formula	space group	system	method	remark	result
TaMoRuCoRh$_{4}$	No. 38	-	DFT-r2SCAN	-	volume per atom 14 Å3/atom
RbErO$_{2}$(11$\bar{2}$0) surface	No. 166	slab thickness = 6.9 Å	DFT-PBEsol	-	specific surface energy 0.9 J/m^2
ilmenite NiTiO3	R-3	Ge substituting for Ni, 1 in 8	DFT-r2SCAN	not the ground state	total spin magnetic moment of the cell 12 Bohr magnetons; maximum atom-resolved spin moment 1.593 Bohr magnetons
MgYAu$_{2}$(10$\bar{1}$0) surface	No. 194	slab thickness = 8.0 Å	DFT-r2SCAN	doubtful	density of electronic states g(E) within roughly 0.2 eV on either side of the Fermi level 0.652 states/eV per atom
Te4O9	R-3	Zr substituting for Te (6-fold site), 1 in 8	DFT-r2SCAN	doubtful: it includes the strain energy of another functional's geometry	substitutional energy -4.7 eV
Sn4Ge5Si7	P3m1	C substituting for Si (site 5 of 7), 1 in 21	DFT-r2SCAN	doubtful	substitutional energy 2.7 eV
InGaAlSb$_{3}$(110) surface	No. 38	slab thickness = 8.2 Å	TM	doubtful: the cells may differ in a second way, such as a distortion that only some of them made, so their differences needn't come from the stated change	density of electronic states g(E) within roughly 0.2 eV on either side of the Fermi level 0.308 states/eV per atom
Ni$_{4}$Zn$_{3}$Ge	No. 69	-	DFT-PBEsol	-	volume per atom 12 Å3/atom